baddeleyite-type hafnium oxide, Cr<sub>Hf</sub>, charge 0, spin 1, about C1 symmetry, nucleus: O with 1 Cr at 1.80 Å and 2 Hf at 2.14 to 2.18 Å, 1.8 Å from the atom with the most spin
functional: HSE
isotropic hyperfine interaction with the oxygen-17 nucleus: 6.00 MHz
axial component of the ¹⁷O hyperfine tensor, (A∥ − A<sub>iso</sub>)/2: -6.28 MHz
¹⁷O quadrupolar coupling constant C<sub>Q</sub>: -3.23 MHz
electric field gradient asymmetry parameter: 0.59
net spin within the atom's Voronoi cell: -0.037 electrons
PAW-sphere s spin population of the atom: -0.002 electrons